First-principles data

When one Mn atom on free-standing graphene with a divacancy whose 4 rim atoms are each terminated by one H is calculated with rev-vdW-DF2 on r2SCAN+rVV10 geometries (remark: not checked against measurements; a trap on the path costs more to leave; assumes that the spin changes freely), the penetration barrier through the sheet from the landing site is 0.11 eV.
When one Hf atom on suspended single-layer h-BN with a double vacancy is calculated with RPBE on r2SCAN+rVV10 geometries (remark: not checked against measurements; leaving the opening costs more), the penetration barrier through the sheet from the landing site is 1.23 eV.
We ran rev-vdW-DF2 on r2SCAN+rVV10 geometries on one gold atom on an unsupported 1H-MoSe$_{2}$ monolayer with a pair of selenium vacancies stacked directly above one another in the two faces (remark: not checked against measurements) and found that its penetration barrier through the sheet from the landing site is 2.31 eV.
When Ru single atom + V_Se(top) in free-standing InSe monolayer is calculated with RPBE on r2SCAN+rVV10 geometries (remark: not checked against measurements; a trap on the path costs more to leave; from below, a trap on the path costs more to leave; assumes that the spin changes freely; leaving the opening costs more), the through-sheet diffusion barrier from above, starting at the landing site is 1.77 eV and the crossing barrier from the lower face to the upper face, with the landed adatom as initial state is 0.04 eV.
We ran rev-vdW-DF2 on r2SCAN+rVV10 geometries on the system of one Br atom and an unsupported 1H-WS$_{2}$ monolayer with one vacant S site in its upper face (remark: r2SCAN+rVV10 missed the one such barrier measured; bonds of the sheet break open; the atom probably desorbs more easily than it passes; partly strain, at r2SCAN+rVV10's lattice constant) and found that its barrier to pass through the sheet from where it lands (from above) is 8.26 eV and its barrier to pass through the sheet from where it lands (from below) is 6.82 eV.
When single Cu atom on freestanding 1T-SnS$_{2}$ monolayer with two S vacancies at nearest sites on opposite faces is calculated with r2SCAN+rVV10 (remark: not checked against measurements), the penetration barrier through the sheet from the landing site is 0.98 eV.
We ran RPBE on r2SCAN+rVV10 geometries on one W atom on free-standing monolayer 1H-MoSe2 with one Se vacancy in the upper face (remark: not checked against measurements; assumes that the spin changes freely) and found that its through-sheet diffusion barrier from above, starting at the landing site is 3.69 eV and its crossing barrier from the lower face to the upper face, with the landed adatom as initial state is 2.54 eV.
We ran HSE06+rVV10 on r2SCAN+rVV10 geometries on single Li adatom on a defect-free, free-standing h-BN monolayer (remark: not checked against measurements) and found that its penetration barrier through the sheet from the landing site is 6.85 eV.
We ran r2SCAN+rVV10 on single Sn atom on freestanding pristine graphene (remark: not checked against measurements) and found that its penetration barrier through the sheet from the landing site is 10.75 eV.
We ran RPBE on r2SCAN+rVV10 geometries on one Ru atom on free-standing pristine monolayer 1H-MoS2, at 4% biaxial tension (remark: not checked against measurements; assumes that the spin changes freely) and found that its penetration barrier through the sheet from the landing site is 1.34 eV and its through-sheet diffusion barrier from the deepest site is 1.32 eV.
When one molybdenum atom on an unsupported 1H-WS$_{2}$ monolayer with a pair of sulfur vacancies stacked directly above one another in the two faces is calculated with rev-vdW-DF2 on r2SCAN+rVV10 geometries (remark: not checked against measurements; assumes that the spin changes freely), the penetration barrier through the sheet from the landing site is 3.18 eV.
We ran RPBE on r2SCAN+rVV10 geometries on lone tantalum atom on a free-standing one-layer 1H-MoTe$_{2}$ membrane with one missing Te atom in the top face (remark: not checked against measurements; leaving the opening costs more) and found that its through-sheet diffusion barrier from above, starting at the landing site is 2.17 eV and its crossing barrier from the lower face to the upper face, with the landed adatom as initial state is 2.29 eV.